First-principles data

Crystal, Case, Theory, Remark, 0 K bond dissociation energy [eV]
gas-phase dissociation TiCp2Cl2 → TiCpCl2 + Cp, -, B2GP-PLYP-D3(BJ)//ωB97X-D3(BJ), not checked against measurements, 2.86
Zr(O)H → ZrO + H (gas phase), -, PBE0-D3(BJ)//ωB97X-D3(BJ), not checked against measurements; a ground state's spin is unsure, 2.76
CF₃CH₂CF₃ → CF₃CH₂CF₂ + F (gas phase), "parent molecule: 1,1,1,3,3,3-hexafluoropropane", r2SCAN-D4//ωB97X-D3(BJ), not checked against measurements, 5.21
gas-phase dissociation InCl2(OSiMe3) → InCl2 + OSiMe3, -, ωB97M-V//ωB97X-D3(BJ), not checked against measurements, 3.70
gas-phase dissociation B(OiPr)3 → B(OiPr)2 + OiPr, -, B2GP-PLYP-D3(BJ)//ωB97X-D3(BJ), not checked against measurements, 5.83
gas-phase dissociation Ni(NMe2) → Ni + NMe2, -, B2GP-PLYP-D3(BJ)//ωB97X-D3(BJ), not checked against measurements; the double hybrid and the other functionals disagree; spin-contaminated; an electronic state is unsure, 1.32
unimolecular gas-phase decomposition of MoBr₂(CO)₂ to MoBr₂(CO) + CO, -, r2SCAN-D4//ωB97X-D3(BJ), not checked against measurements, 2.15
MoOCl₃ → MoOCl₂ + Cl (gas phase), -, CCSD(T)//ωB97X-D3(BJ), not checked against measurements; some of this molecule's thresholds have a large triples correction, 3.28
gas-phase dissociation SeCl(NHMe) → Se(NHMe) + Cl, -, r2SCAN-D4//ωB97X-D3(BJ), not checked against measurements, 2.60
the gas-phase dissociation InMe3(NHMe2) → InMe2(NHMe2) + CH3, -, PBE0-D3(BJ)//ωB97X-D3(BJ), not checked against measurements, 2.74
gas-phase dissociation SnMe3(SiMe3) → SnMe2(SiMe3) + CH3, -, r2SCAN-D4//ωB97X-D3(BJ), not checked against measurements, 2.59
dissociation of gaseous FeO into Fe and O atoms, -, CCSD(T)//ωB97X-D3(BJ), not checked against measurements; some of this molecule's thresholds have a large triples correction, 4.06
unimolecular gas-phase decomposition of MoH(CO)₄ to MoH(CO)₃ + CO, -, B2GP-PLYP-D3(BJ)//ωB97X-D3(BJ), not checked against measurements, 1.63
gas-phase dissociation AuCl(CNMe) → AuCl + CNMe, CNMe: methyl isocyanide, B2GP-PLYP-D3(BJ)//ωB97X-D3(BJ), not checked against measurements, 2.97
CoCl₂Br → CoCl₂ + Br (gas phase), -, ωB97M-V//ωB97X-D3(BJ), not checked against measurements, 0.98
GaF(OH) → Ga(OH) + F (gas phase), -, CCSD(T)//ωB97X-D3(BJ), not checked against measurements, 3.19